[HSE06] TmGaF6 in Fm-3m (remark: without spin-orbit coupling): electron complexity factor (HSE06) = 1, smallest principal electron effective mass (HSE06) = 0.57 m₀, largest principal electron effective mass (HSE06) = 0.57 m₀, minimum vertical separation between the two lowest conduction bands near the CBM (HSE06) = 2.54 eV, assured electron complexity factor (HSE06) = 1, assured conduction-band density of states effective mass at the HSE06 level = 0.57 m₀
[HSE06] cubic BiLiSe2 in Fd-3m: electron complexity factor (HSE06) = 1, smallest principal electron effective mass (HSE06) = 0.78 m₀, largest principal electron effective mass (HSE06) = 0.78 m₀, minimum vertical separation between the two lowest conduction bands near the CBM (HSE06) = 0.48 eV, assured electron complexity factor (HSE06) = 1, assured conduction-band density of states effective mass at the HSE06 level = 0.76 m₀
[HSE06] rhombohedral GeSnTe2 in R3m: electron complexity factor (HSE06) = 3.3, smallest principal electron effective mass (HSE06) = 0.12 m₀, largest principal electron effective mass (HSE06) = 0.24 m₀, minimum vertical separation between the two lowest conduction bands near the CBM (HSE06) = 0.18 eV, assured electron complexity factor (HSE06) = 3.3, assured conduction-band density of states effective mass at the HSE06 level = 0.40 m₀
[HSE06] ZnAs2Cl2 in R-3m: electron complexity factor (HSE06) = 15.5, smallest principal electron effective mass (HSE06) = 0.24 m₀, largest principal electron effective mass (HSE06) = 2.44 m₀, minimum vertical separation between the two lowest conduction bands near the CBM (HSE06) = 0.90 eV, assured electron complexity factor (HSE06) = 15.5, assured conduction-band density of states effective mass at the HSE06 level = 2.17 m₀
[HSE06] Li4YMgP3 in R3m: electron complexity factor (HSE06) = 4.6, smallest principal electron effective mass (HSE06) = 0.40 m₀, largest principal electron effective mass (HSE06) = 0.70 m₀, minimum vertical separation between the two lowest conduction bands near the CBM (HSE06) = 0.95 eV, assured electron complexity factor (HSE06) = 4.6, assured conduction-band density of states effective mass at the HSE06 level = 1.28 m₀
[HSE06] trigonal In3Li2NaS3Se3 in P31m: electron complexity factor (HSE06) = 7, smallest principal electron effective mass (HSE06) = 0.35 m₀, largest principal electron effective mass (HSE06) = 0.87 m₀, minimum vertical separation between the two lowest conduction bands near the CBM (HSE06) = 0.50 eV, assured electron complexity factor (HSE06) = 7, assured conduction-band density of states effective mass at the HSE06 level = 1.62 m₀
[HSE06] rhombohedral Al2As3GaSi4 in R3m: electron complexity factor (HSE06) = 14.1, smallest principal electron effective mass (HSE06) = 0.25 m₀, largest principal electron effective mass (HSE06) = 2.46 m₀, minimum vertical separation between the two lowest conduction bands near the CBM (HSE06) = 0.31 eV, assured electron complexity factor (HSE06) = 14.1, assured conduction-band density of states effective mass at the HSE06 level = 2.13 m₀
[HSE06] cubic PtSSi in P213: electron complexity factor (HSE06) = 9.4, smallest principal electron effective mass (HSE06) = 1.40 m₀, largest principal electron effective mass (HSE06) = 1.40 m₀, minimum vertical separation between the two lowest conduction bands near the CBM (HSE06) = 0.12 eV, assured electron complexity factor (HSE06) = 9.4, assured conduction-band density of states effective mass at the HSE06 level = 6.22 m₀
[HSE06] anatase titania: electron complexity factor (HSE06) = 1.6, smallest principal electron effective mass (HSE06) = 0.45 m₀, largest principal electron effective mass (HSE06) = 3.65 m₀, minimum vertical separation between the two lowest conduction bands near the CBM (HSE06) = 0.64 eV, assured electron complexity factor (HSE06) = 1.6, assured conduction-band density of states effective mass at the HSE06 level = 0.88 m₀
[HSE06] orthorhombic AlBa3Sb3 in Cmce: electron complexity factor (HSE06) = 1, smallest principal electron effective mass (HSE06) = 0.44 m₀, largest principal electron effective mass (HSE06) = 0.71 m₀, minimum vertical separation between the two lowest conduction bands near the CBM (HSE06) = 0.33 eV, assured electron complexity factor (HSE06) = 1, assured conduction-band density of states effective mass at the HSE06 level = 0.56 m₀
[HSE06] Ag2MgTe2 in P42/nmc: electron complexity factor (HSE06) = 0.9, smallest principal electron effective mass (HSE06) = 0.13 m₀, largest principal electron effective mass (HSE06) = 0.15 m₀, minimum vertical separation between the two lowest conduction bands near the CBM (HSE06) = 1.52 eV, assured electron complexity factor (HSE06) = 0.9, assured conduction-band density of states effective mass at the HSE06 level = 0.13 m₀
[HSE06] černýite (CCdTS): electron complexity factor (HSE06) = 0.9, smallest principal electron effective mass (HSE06) = 0.15 m₀, largest principal electron effective mass (HSE06) = 0.18 m₀, minimum vertical separation between the two lowest conduction bands near the CBM (HSE06) = 1.85 eV, assured electron complexity factor (HSE06) = 0.9, assured conduction-band density of states effective mass at the HSE06 level = 0.16 m₀
[HSE06] tetragonal zinc tin nitride in P-4m2: electron complexity factor (HSE06) = 0.9, smallest principal electron effective mass (HSE06) = 0.11 m₀, largest principal electron effective mass (HSE06) = 0.12 m₀, minimum vertical separation between the two lowest conduction bands near the CBM (HSE06) = 2.52 eV, assured electron complexity factor (HSE06) = 0.9, assured conduction-band density of states effective mass at the HSE06 level = 0.11 m₀
[HSE06] rhombohedral Ca2N4SnZr in R-3m: electron complexity factor (HSE06) = 4.1, smallest principal electron effective mass (HSE06) = 0.42 m₀, largest principal electron effective mass (HSE06) = 0.89 m₀, minimum vertical separation between the two lowest conduction bands near the CBM (HSE06) = 2.23 eV, assured electron complexity factor (HSE06) = 4.1, assured conduction-band density of states effective mass at the HSE06 level = 1.30 m₀
[HSE06] hexagonal AlAs2GaSi2 in P63mc: electron complexity factor (HSE06) = 14.3, smallest principal electron effective mass (HSE06) = 0.28 m₀, largest principal electron effective mass (HSE06) = 0.92 m₀, minimum vertical separation between the two lowest conduction bands near the CBM (HSE06) = 0.00 eV, assured electron complexity factor (HSE06) = 14.3, assured conduction-band density of states effective mass at the HSE06 level = 2.15 m₀
[HSE06] trigonal CaH2O2S2Sn in P-3m1: electron complexity factor (HSE06) = 10.5, smallest principal electron effective mass (HSE06) = 0.36 m₀, assured electron complexity factor (HSE06) = 10.5, assured conduction-band density of states effective mass at the HSE06 level = 2.61 m₀, minimum vertical separation between the two lowest conduction bands near the CBM (HSE06, up to 5 eV) = 3.28 eV, limited electron m*_DOS (HSE06) = 0.89 m₀
[HSE06] rhombohedral AlGeSe in R-3m: electron complexity factor (HSE06) = 5.7, smallest principal electron effective mass (HSE06) = 0.47 m₀, largest principal electron effective mass (HSE06) = 0.84 m₀, minimum vertical separation between the two lowest conduction bands near the CBM (HSE06) = 0.21 eV, assured electron complexity factor (HSE06) = 2, assured conduction-band density of states effective mass at the HSE06 level = 0.65 m₀
[HSE06] Cu2Ga2SeS3 in C2: electron complexity factor (HSE06) = 0.9, smallest principal electron effective mass (HSE06) = 0.18 m₀, largest principal electron effective mass (HSE06) = 0.19 m₀, minimum vertical separation between the two lowest conduction bands near the CBM (HSE06) = 1 eV, assured electron complexity factor (HSE06) = 0.9, assured conduction-band density of states effective mass at the HSE06 level = 0.18 m₀
[HSE06] GaAlGeSiAs2 in P3m1: electron complexity factor (HSE06) = 7.7, smallest principal electron effective mass (HSE06) = 0.33 m₀, largest principal electron effective mass (HSE06) = 0.39 m₀, minimum vertical separation between the two lowest conduction bands near the CBM (HSE06) = 0.40 eV, assured electron complexity factor (HSE06) = 7.7, assured conduction-band density of states effective mass at the HSE06 level = 1.36 m₀
[HSE06] KPt2S3 in R-3m: electron complexity factor (HSE06) = 3.5, smallest principal electron effective mass (HSE06) = 0.40 m₀, largest principal electron effective mass (HSE06) = 0.92 m₀, minimum vertical separation between the two lowest conduction bands near the CBM (HSE06) = 0.56 eV, assured electron complexity factor (HSE06) = 3.5, assured conduction-band density of states effective mass at the HSE06 level = 1.14 m₀
[HSE06] cubic GeRhV in F-43m: electron complexity factor (HSE06) = 3.4, smallest principal electron effective mass (HSE06) = 0.49 m₀, largest principal electron effective mass (HSE06) = 0.49 m₀, minimum vertical separation between the two lowest conduction bands near the CBM (HSE06) = 0.38 eV, assured electron complexity factor (HSE06) = 3.4, assured conduction-band density of states effective mass at the HSE06 level = 1.10 m₀
[HSE06] Cu2HgSiSe4 in Pmn21: electron complexity factor (HSE06) = 0.9, smallest principal electron effective mass (HSE06) = 0.12 m₀, largest principal electron effective mass (HSE06) = 0.15 m₀, minimum vertical separation between the two lowest conduction bands near the CBM (HSE06) = 0.63 eV, assured electron complexity factor (HSE06) = 0.9, assured conduction-band density of states effective mass at the HSE06 level = 0.12 m₀
[HSE06] orthorhombic RuSeSi in Pmn21: electron complexity factor (HSE06) = 1.4, smallest principal electron effective mass (HSE06) = 0.53 m₀, largest principal electron effective mass (HSE06) = 2.17 m₀, minimum vertical separation between the two lowest conduction bands near the CBM (HSE06) = 0.19 eV, assured electron complexity factor (HSE06) = 1.4, assured conduction-band density of states effective mass at the HSE06 level = 0.92 m₀
[HSE06] orthorhombic Sb2Se3 in Pnma: electron complexity factor (HSE06) = 4.1, smallest principal electron effective mass (HSE06) = 0.17 m₀, largest principal electron effective mass (HSE06) = 2.89 m₀, minimum vertical separation between the two lowest conduction bands near the CBM (HSE06) = 0.00 eV, assured electron complexity factor (HSE06) = 4.1, assured conduction-band density of states effective mass at the HSE06 level = 0.97 m₀